Calculated properties

crystal & symmetry & system & theory & remark & result \\
\hline
cubic gold & Fm-3m & free-standing [111] NW (diameter 0.47 nm), 7 atoms per repeat, 300 K, current along the wire & r2SCAN meta-GGA & not checked against measurements; very sensitive to the Fermi level & ballistic conductance 1.95 G₀; ballistic conductance per cross-sectional area 0.878 ×10¹⁵ S/m²; ratio to the bulk's ballistic conductance per area 1.04; ratio to the bulk's conductivity (at the same constant relaxation time) 0.204 \\
cubic rhodium aluminide & Pm-3m & free-standing [100] NW (diameter 1.16 nm), 24 atoms per repeat, as Al12Rh12, 300 K, current along the wire & PBEsol on rescaled r2SCAN geometries & not checked against measurements & ballistic conductance 10.8 G₀; ballistic conductance per cross-sectional area 0.787 ×10¹⁵ S/m²; ratio to the bulk's ballistic conductance per area 1.63; ratio to the bulk's conductivity (at the same constant relaxation time) 1.23 \\
orthorhombic titanium disilicide & Fddd & free-standing [010] NW (diameter 0.95 nm), with a the shortest axis and c the longest, 42 atoms per repeat, as Ti14Si28, 300 K, current along the wire & PBEsol on rescaled r2SCAN geometries & not checked against measurements; partly reconstructed from the ideal cut & ballistic conductance (Fermi level shifted by -0.2 eV) 2.98 G₀; ballistic conductance (Fermi level shifted by -0.1 eV) 2.93 G₀; ballistic conductance (Fermi level shifted by +0.1 eV) 3.45 G₀; ballistic conductance (Fermi level shifted by +0.2 eV) 3.09 G₀ \\
orthorhombic nickel monosilicide & Pnma & free-standing [100] NW (diameter 0.42 nm), 6 atoms per repeat, as Ni3Si3, 300 K, current along the wire & RPBE on rescaled r2SCAN geometries & not checked against measurements; partly reconstructed from the ideal cut & ballistic conductance (Fermi level shifted by -0.2 eV) 1.35 G₀; ballistic conductance (Fermi level shifted by -0.1 eV) 0.431 G₀; ballistic conductance (Fermi level shifted by +0.1 eV) 0.792 G₀; ballistic conductance (Fermi level shifted by +0.2 eV) 1.85 G₀ \\
TaN & P-6m2 & free-standing 0.75 nm diameter [2-1-10] nanowire, 12 atoms per repeat, as Ta6N6, 300 K, current along the wire & r2SCAN meta-GGA & not checked against measurements; magnetic here, unlike the bulk, perhaps spuriously; functionals differ widely on its moments & ballistic conductance (Fermi level shifted by -0.2 eV) 2.23 G₀; ballistic conductance (Fermi level shifted by -0.1 eV) 2.64 G₀; ballistic conductance (Fermi level shifted by +0.1 eV) 3.61 G₀; ballistic conductance (Fermi level shifted by +0.2 eV) 3.60 G₀ \\
cubic molybdenum & Im-3m & free-standing [111] NW (diameter 0.47 nm), 3 atoms per repeat, 300 K, current along the wire & RPBE on rescaled r2SCAN geometries & not checked against measurements; the relaxation wasn't fully converged; functionals differ widely on its moments; another spin state competes & ballistic conductance (Fermi level shifted by -0.2 eV) 6.23 G₀; ballistic conductance (Fermi level shifted by -0.1 eV) 6.10 G₀; ballistic conductance (Fermi level shifted by +0.1 eV) 6.77 G₀; ballistic conductance (Fermi level shifted by +0.2 eV) 6.29 G₀ \\
tetragonal molybdenum disilicide & I4/mmm & free-standing [001] NW (diameter 1.02 nm), 48 atoms per repeat, as Mo16Si32, 300 K, current along the wire & RPBE on rescaled r2SCAN geometries & not checked against measurements; the k-mesh may miscount a channel & ballistic conductance (Fermi level shifted by -0.2 eV) 8.21 G₀; ballistic conductance (Fermi level shifted by -0.1 eV) 5.99 G₀; ballistic conductance (Fermi level shifted by +0.1 eV) 3.88 G₀; ballistic conductance (Fermi level shifted by +0.2 eV) 3.48 G₀ \\
hexagonal molybdenum phosphide & P-6m2 & free-standing [2-1-10] NW (diameter 0.48 nm), 4 atoms per repeat, as Mo2P2, 300 K, current along the wire & PBEsol + non-self-consistent spin-orbit coupling on rescaled r2SCAN geometries & not checked against measurements & ballistic conductance (Fermi level shifted by -0.2 eV) 1.51 G₀; ballistic conductance (Fermi level shifted by -0.1 eV) 2.55 G₀; ballistic conductance (Fermi level shifted by +0.1 eV) 2.00 G₀; ballistic conductance (Fermi level shifted by +0.2 eV) 2.00 G₀ \\
cubic tantalum metal & Im-3m & free-standing [110] NW (diameter 1.33 nm), 36 atoms per repeat, 300 K, current along the wire & RPBE on rescaled r2SCAN geometries & not checked against measurements; functionals differ widely on its moments; the k-mesh may miscount a channel & ballistic conductance (Fermi level shifted by -0.2 eV) 11.9 G₀; ballistic conductance (Fermi level shifted by -0.1 eV) 9.90 G₀; ballistic conductance (Fermi level shifted by +0.1 eV) 11.6 G₀; ballistic conductance (Fermi level shifted by +0.2 eV) 11.4 G₀ \\
hexagonal vanadium disilicide & P6₂22 & free-standing [0001] NW (diameter 0.48 nm), 9 atoms per repeat, as V3Si6, 300 K, current along the wire & RPBE on rescaled r2SCAN geometries & not checked against measurements; partly reconstructed from the ideal cut; functionals differ widely on its moments & ballistic conductance (Fermi level shifted by -0.2 eV) 1.08 G₀; ballistic conductance (Fermi level shifted by -0.1 eV) 1.00 G₀; ballistic conductance (Fermi level shifted by +0.1 eV) 1.15 G₀; ballistic conductance (Fermi level shifted by +0.2 eV) 2.21 G₀ \\
hexagonal cobalt & P6₃/mmc & free-standing [10-10] NW (diameter 0.93 nm), 28 atoms per repeat, 300 K, current along the wire & r2SCAN on rescaled PBEsol geometries & not checked against measurements & ballistic conductance 7.88 G₀; ballistic conductance per cross-sectional area 0.881 ×10¹⁵ S/m²; ratio to the bulk's ballistic conductance per area 0.856; ratio to the bulk's conductivity (at the same constant relaxation time) 0.731; share of the ballistic conductance in the majority spin channel 57 % \\
IrSi & Pnma & free-standing 0.74 nm diameter [010] nanowire, 10 atoms per repeat, as Ir5Si5, 300 K, current along the wire & PBEsol on rescaled r2SCAN geometries & not checked against measurements; functionals differ widely on its moments; its moments gain little, and may vanish with more k-points & ballistic conductance 3.90 G₀; ballistic conductance per cross-sectional area 0.700 ×10¹⁵ S/m²; ratio to the bulk's ballistic conductance per area 1.01; ratio to the bulk's conductivity (at the same constant relaxation time) 0.691 \\
tetragonal titanium aluminide & P4/mmm & free-standing [100] NW (diameter 0.85 nm), indices of the four-atom cell, 14 atoms per repeat, as Al7Ti7, 300 K, current along the wire & RPBE on rescaled r2SCAN geometries & not checked against measurements; another spin state competes & ballistic conductance (Fermi level shifted by -0.2 eV) 2.98 G₀; ballistic conductance (Fermi level shifted by -0.1 eV) 2.71 G₀; ballistic conductance (Fermi level shifted by +0.1 eV) 2.66 G₀; ballistic conductance (Fermi level shifted by +0.2 eV) 3.13 G₀ \\
cubic aluminum & Fm-3m & free-standing [110] NW (diameter 2.66 nm), 99 atoms per repeat, 300 K, current along the wire & PBEsol on rescaled r2SCAN geometries & not checked against measurements; the k-mesh may miscount a channel & ballistic conductance (Fermi level shifted by -0.2 eV) 75.6 G₀; ballistic conductance (Fermi level shifted by -0.1 eV) 74.6 G₀; ballistic conductance (Fermi level shifted by +0.1 eV) 69.8 G₀; ballistic conductance (Fermi level shifted by +0.2 eV) 69.5 G₀ \\
cubic cobalt disilicide & Fm-3m & free-standing [110] NW (diameter 1.32 nm), 41 atoms per repeat, as Co14Si27, 300 K, current along the wire & PBEsol on rescaled r2SCAN geometries & not checked against measurements; functionals differ widely on its moments; its moments gain little, and may vanish with more k-points & ballistic conductance 10.5 G₀; ballistic conductance per cross-sectional area 0.595 ×10¹⁵ S/m²; ratio to the bulk's ballistic conductance per area 0.740; ratio to the bulk's conductivity (at the same constant relaxation time) 0.387 \\
hexagonal ruthenium metal & P6₃/mmc & free-standing [10-10] NW (diameter 0.61 nm), 10 atoms per repeat, 300 K, current along the wire & PBEsol on rescaled r2SCAN geometries & not checked against measurements; functionals differ widely on its moments & ballistic conductance 3.15 G₀; ballistic conductance per cross-sectional area 0.854 ×10¹⁵ S/m²; ratio to the bulk's ballistic conductance per area 0.603; ratio to the bulk's conductivity (at the same constant relaxation time) 0.219; share of the ballistic conductance in the majority spin channel 45 % \\
tetragonal tungsten disilicide & I4/mmm & free-standing [110] NW (diameter 0.95 nm), 24 atoms per repeat, as W8Si16, 300 K, current along the wire & PBEsol on rescaled r2SCAN geometries & not checked against measurements; partly reconstructed from the ideal cut & ballistic conductance (Fermi level shifted by -0.2 eV) 2.87 G₀; ballistic conductance (Fermi level shifted by -0.1 eV) 2.40 G₀; ballistic conductance (Fermi level shifted by +0.1 eV) 2.68 G₀; ballistic conductance (Fermi level shifted by +0.2 eV) 2.64 G₀ \\
hexagonal tungsten carbide & P-6m2 & free-standing [2-1-10] NW (diameter 1.09 nm), 26 atoms per repeat, as W13C13, 300 K, current along the wire & RPBE on rescaled r2SCAN geometries & not checked against measurements; functionals differ widely on its moments; its moments gain little, and may vanish with more k-points; another spin state competes & ballistic conductance 7.65 G₀; ballistic conductance per cross-sectional area 0.628 ×10¹⁵ S/m²; ratio to the bulk's ballistic conductance per area 2.28; ratio to the bulk's conductivity (at the same constant relaxation time) 1.93; share of the ballistic conductance in the majority spin channel 51 % \\
cubic platinum & Fm-3m & free-standing [100] NW (diameter 1.48 nm), 45 atoms per repeat, 300 K, current along the wire & r2SCAN on rescaled PBEsol geometries & not checked against measurements; the k-mesh may miscount a channel & ballistic conductance 21.0 G₀; ballistic conductance per cross-sectional area 0.930 ×10¹⁵ S/m²; ratio to the bulk's ballistic conductance per area 0.450; ratio to the bulk's conductivity (at the same constant relaxation time) 0.205 \\
cubic ruthenium monosilicide & Pm-3m & free-standing [110] NW (diameter 0.55 nm), 8 atoms per repeat, as Ru4Si4, 300 K, current along the wire & r2SCAN meta-GGA & not checked against measurements; magnetic here, unlike the bulk, perhaps spuriously & ballistic conductance 2.69 G₀; ballistic conductance per cross-sectional area 0.868 ×10¹⁵ S/m²; ratio to the bulk's ballistic conductance per area 2.02; ratio to the bulk's conductivity (at the same constant relaxation time) 0.938; share of the ballistic conductance in the majority spin channel 30 % \\
Ru2Si & Pnma & free-standing 0.45 nm diameter [001] nanowire, 9 atoms per repeat, as Ru6Si3, 300 K, current along the wire & PBEsol on rescaled r2SCAN geometries & not checked against measurements; partly reconstructed from the ideal cut & ballistic conductance (Fermi level shifted by -0.2 eV) 1.33 G₀; ballistic conductance (Fermi level shifted by -0.1 eV) 1.05 G₀; ballistic conductance (Fermi level shifted by +0.1 eV) 0.987 G₀; ballistic conductance (Fermi level shifted by +0.2 eV) 0.959 G₀ \\
cubic cobalt aluminide & Pm-3m & free-standing [110] NW (diameter 1.31 nm), 48 atoms per repeat, as Al24Co24, 300 K, current along the wire & r2SCAN on rescaled PBEsol geometries & not checked against measurements; the k-mesh may miscount a channel & ballistic conductance 7.84 G₀; ballistic conductance per cross-sectional area 0.450 ×10¹⁵ S/m²; ratio to the bulk's ballistic conductance per area 1.19; ratio to the bulk's conductivity (at the same constant relaxation time) 0.957; share of the ballistic conductance in the majority spin channel 43 % \\
cubic AlIr & Pm-3m & free-standing [100] NW (diameter 1.85 nm), 60 atoms per repeat, as Al30Ir30, 300 K, current along the wire & RPBE on rescaled r2SCAN geometries & not checked against measurements; the k-mesh may miscount a channel & ballistic conductance (Fermi level shifted by -0.2 eV) 23.7 G₀; ballistic conductance (Fermi level shifted by -0.1 eV) 22.3 G₀; ballistic conductance (Fermi level shifted by +0.1 eV) 21.0 G₀; ballistic conductance (Fermi level shifted by +0.2 eV) 19.8 G₀ \\
cubic scandium trialuminide & Pm-3m & free-standing [111] NW (diameter 0.46 nm), 7 atoms per repeat, as Al5Sc2, 300 K, current along the wire & RPBE on rescaled r2SCAN geometries & not checked against measurements; partly reconstructed from the ideal cut; its moments gain little, and may vanish with more k-points & ballistic conductance 1.39 G₀; ballistic conductance per cross-sectional area 0.623 ×10¹⁵ S/m²; ratio to the bulk's ballistic conductance per area 1.16; ratio to the bulk's conductivity (at the same constant relaxation time) 0.528 \\
RhSi & P213 & free-standing 0.44 nm diameter [110] nanowire, 8 atoms per repeat, as Rh4Si4, 300 K, current along the wire & PBEsol + non-self-consistent spin-orbit coupling on rescaled r2SCAN geometries & not checked against measurements; partly reconstructed from the ideal cut & ballistic conductance (Fermi level shifted by -0.2 eV) 1.09 G₀; ballistic conductance (Fermi level shifted by -0.1 eV) 1.25 G₀; ballistic conductance (Fermi level shifted by +0.1 eV) 1.02 G₀; ballistic conductance (Fermi level shifted by +0.2 eV) 0.990 G₀ \\
cubic copper & Fm-3m & free-standing [100] NW (diameter 0.92 nm), 21 atoms per repeat, 300 K, current along the wire & r2SCAN meta-GGA & not checked against measurements & ballistic conductance 10.3 G₀; ballistic conductance per cross-sectional area 1.19 ×10¹⁵ S/m²; ratio to the bulk's ballistic conductance per area 1.08; ratio to the bulk's conductivity (at the same constant relaxation time) 0.896 \\
W & Im-3m & free-standing 1.19 nm diameter [111] nanowire, 19 atoms per repeat, 300 K, current along the wire & PBEsol on rescaled r2SCAN geometries & not checked against measurements & ballistic conductance (Fermi level shifted by -0.2 eV) 17.1 G₀; ballistic conductance (Fermi level shifted by -0.1 eV) 16.8 G₀; ballistic conductance (Fermi level shifted by +0.1 eV) 18.0 G₀; ballistic conductance (Fermi level shifted by +0.2 eV) 15.3 G₀ \\
hexagonal osmium & P6₃/mmc & free-standing [2-1-10] NW (diameter 0.96 nm), 14 atoms per repeat, 300 K, current along the wire & PBEsol + non-self-consistent spin-orbit coupling on rescaled r2SCAN geometries & not checked against measurements; functionals differ widely on its moments & ballistic conductance 13.2 G₀; ballistic conductance per cross-sectional area 1.44 ×10¹⁵ S/m²; ratio to the bulk's ballistic conductance per area 1.27; ratio to the bulk's conductivity (at the same constant relaxation time) 0.773 \\
cubic titanium mononitride & Fm-3m & free-standing [110] NW (diameter 1.21 nm), 36 atoms per repeat, as Ti18N18, 300 K, current along the wire & r2SCAN meta-GGA & not checked against measurements; magnetic here, unlike the bulk, perhaps spuriously & ballistic conductance 3.09 G₀; ballistic conductance per cross-sectional area 0.210 ×10¹⁵ S/m²; ratio to the bulk's ballistic conductance per area 0.167; ratio to the bulk's conductivity (at the same constant relaxation time) 0.0711; share of the ballistic conductance in the better-conducting spin channel 50 % \\
cubic zirconium mononitride & Fm-3m & free-standing [100] NW (diameter 0.78 nm), 18 atoms per repeat, as Zr9N9, 300 K, current along the wire & PBEsol on rescaled r2SCAN geometries & not checked against measurements & ballistic conductance (Fermi level shifted by -0.2 eV) 5.17 G₀; ballistic conductance (Fermi level shifted by -0.1 eV) 6.66 G₀; ballistic conductance (Fermi level shifted by +0.1 eV) 6.10 G₀; ballistic conductance (Fermi level shifted by +0.2 eV) 8.15 G₀ \\
tetragonal tantalum arsenide & I4₁md & free-standing [110] NW (diameter 1.28 nm), 36 atoms per repeat, as Ta18As18, 300 K, current along the wire & PBEsol + non-self-consistent spin-orbit coupling on rescaled r2SCAN geometries & not checked against measurements; partly reconstructed from the ideal cut; the k-mesh may miscount a channel & ballistic conductance 4.19 G₀; ballistic conductance per cross-sectional area 0.256 ×10¹⁵ S/m²; ratio to the bulk's ballistic conductance per area 7.15; ratio to the bulk's conductivity (at the same constant relaxation time) 3.65 \\
cubic nickel monoaluminide & Pm-3m & free-standing [100] NW (diameter 0.79 nm), 12 atoms per repeat, as Al6Ni6, 300 K, current along the wire & PBEsol on rescaled r2SCAN geometries & not checked against measurements; functionals differ widely on its moments; its moments gain little, and may vanish with more k-points & ballistic conductance 6.88 G₀; ballistic conductance per cross-sectional area 1.08 ×10¹⁵ S/m²; ratio to the bulk's ballistic conductance per area 1.09; ratio to the bulk's conductivity (at the same constant relaxation time) 0.613 \\